First-principles data

Within PET-OMat-S (machine-learned potential), a neutral missing Nb atom in AlNbO4 in C2/c (24-atom simulation cell, with respect to the elemental phases) is found to have a formation enthalpy of 14.93 eV.
A 2D form of In2S3 in Pbam (N = 2 layers) was studied in rVV10, where its harmonic mean of the directional hole effective masses equals 0.585 m_e.
Within vdW-DF2, ordered Sr0.5Ca0.5ZnSn in P3m1 (remark: doubtful: it includes the strain energy of another functional's geometry) is found to have a heat of formation of -0.44 eV atom⁻¹.
Within r2SCAN meta-GGA, Cs3H2F in Immm (remark: doubtful) is found to have an electron effective mass of 0.78 m_e.
Within HSE06 hybrid DFT, Ti2NbPd8 in C2/m (remark: doubtful: it includes the strain energy of another functional's geometry) is found to have a heat of formation of -0.66 eV atom⁻¹.
NaBS2 in R-3c was studied in HISS, where its computed widest gap in the density of states around EF equals 4.045 eV and its computed energy gap between occupied and unoccupied states equals 4.045 eV.
Within r²SCAN+rVV10, a Co dopant on a Cr site (site 1 of 2) in HfNb2Cr2N5 in R3m (1 out of 8) is found to have a largest atomic spin magnetic moment of 2.522 Bohr magnetons.
A neutral missing Pd atom (site 3 of 4) in VPd9Zn2 in P4/mmm (48-site supercell) was studied in HSE06 hybrid DFT, where its N(E) within ~0.4 eV of EF equals 0.567 states/eV per atom.
Sn substituting for Te in 2H-WTe2 in P63/mmc (1 in 16) was studied in DFT-LDA, where its net spin magnetic moment per cell equals 0.003 Bohr magnetons and its largest atomic spin magnetic moment equals 0.000 Bohr magnetons.
Se substituting for Te (3-fold site) in Sb4Te3 in R-3m (1 in 12) was studied in HSE06 hybrid DFT (remark: doubtful: it includes the strain energy of another functional's geometry), where its ΔE_sub equals -0.12 eV.
AuZn5 in P21/m was studied in DFT (PBEsol) (remark: without LO-TO splitting), where its highest optical phonon frequency at Γ equals 203 cm^-1.
Neutral antisite Ag on the Mg sublattice in MgAgZn2 in I-4m2 (32-atom simulation cell, with respect to the elemental phases) was studied in PET-MAD-S 1.6 (machine-learned potential), where its formation enthalpy equals 0.29 eV.
Within r2SCAN meta-GGA, Mo3Si4C7 in R3m is found to have a N(E) within ~0.4 eV of EF of 0.341 states/eV per atom.
A 2D form of ordered MoS1.5Te0.5 in C2/m (N = 3 layers) was studied in DFT-LDA (remark: doubtful), where its CBM depth below vacuum equals 4.03 eV.
Within DFT (PBEsol), Hg3Mg6Se4S2Te3 in Cm is found to have a heat of formation of -0.82 eV atom⁻¹.
Within HISS, the (010) surface of PdSnS in Pca21 (12.2 Å film) (remark: doubtful: the k-points may have missed a band edge, or a crossing of bands) is found to have an E_vac − E_VBM of 4.14 eV.
A Mo dopant on a vanadium site in VNi2Si3 in P-4m2 (1 out of 4) was studied in HSE06 hybrid DFT, where its ΔE_sub equals 1.05 eV.
Within optPBE-vdW, Sr4Cu3NiGe2Si2 in Fmm2 (remark: doubtful: the cell and its end members may not have kept one structure) is found to have an E_mix (ref. Sr2Ni2GeSi and Sr2Cu2GeSi, both P4mm) of 10.39 meV atom⁻¹.
Within HSE06 hybrid DFT, the (010) face of Sc5PS4 in Immm (slab thickness = 10.3 Å) is found to have an electron work function of 2.62 eV.
Within r2SCAN meta-GGA, MnFe3B4 in Pc (remark: doubtful: it includes the strain energy of another functional's geometry) is found to have an E_mix (ref. MnB and FeB, both I41/amd) of -18.34 meV atom⁻¹.
Within r2SCAN meta-GGA, Ba2AuSe in Pmmn is found to have a N(E) within ~0.2 eV of EF of 0.525 states/eV per atom, a VRH shear modulus G of 15.25 GPa, an E_Hill of 39.53 GPa, an isotropic Poisson ratio (VRH) of 0.296, a longitudinal acoustic velocity (polycrystalline average) of 2.919 km s⁻¹ and an isotropic aggregate VS of 1.571 km s⁻¹.
Within HSE06 hybrid DFT, the (100) face of K3H2F in Immm (slab thickness = 5.8 Å) is found to have a slab thickness d between the centres of the outermost atoms of 3.806 Å and a shortest nearest-neighbor distance of 2.574 Å.
The (100) face of Ti2Ru in I4/mmm (slab thickness = 6.1 Å) was studied in vdW-DF-cx (remark: doubtful: it includes the strain energy of another functional's geometry), where its surface energy σ equals 3.03 J m⁻².
Within r2SCAN meta-GGA, a Fe dopant on an Al site in D0c Pt3Al (1 out of 8) is found to have a ΔE_sub of 1.97 eV.
Within r2SCAN meta-GGA, Sc2CuAgO4 in C2/m is found to have an atomic volume of 13.3 Å^3/atom.
Within TPSS, a neutral missing Se atom (next to 1 Mo and 2 V) in Mo3VS6Se2 in Pm (24-atom simulation cell, with respect to the elemental phases) (remark: doubtful: it includes the strain energy of another functional's geometry) is found to have a formation enthalpy of 2.06 eV.
A S dopant on a Se site (site 2 of 2) in Ge3Se2Te in P3m1 (1 out of 8) was studied in r2SCAN meta-GGA (remark: doubtful: it includes the strain energy of another functional's geometry), where its ΔE_sub equals 0.03 eV.
A Sc dopant on a Sn site (site 2 of 2) in ordered Sn0.25Si0.25Ge0.5 in R3m (1 out of 8) was studied in DFT (PBEsol), where its unit-cell edge length a equals 4.060 Å, its c-axis length equals 41.52 Å, its average distance from the dopant site to its 4 nearest neighbors equals 2.632 Å and its per-atom volume change ΔV/V0 equals -0.586 %.
The (110) face of PdNiIn2 in Fm-3m (slab thickness = 6.8 Å) was studied in DFT-LDA (remark: doubtful: it includes the strain energy of another functional's geometry), where its surface energy σ equals 1.28 J m⁻².
The (001) surface of CdHfF6 in Fm-3m (4.2 Å film) was studied in rev-vdW-DF2, where its computed minimum vertical band gap equals 4.063 eV.
ZrRuFeSn in P-43m was studied in OFR2 (remark: doubtful: it includes the strain energy of another functional's geometry), where its heat of formation equals -0.39 eV atom⁻¹.
BaAgGa6 in P4/mmm was studied in r2SCAN meta-GGA (remark: doubtful: the average over energy may be far from the value at the Fermi level itself, and can even change the other way), where its N(E) within ~0.4 eV of EF equals 0.290 states/eV per atom.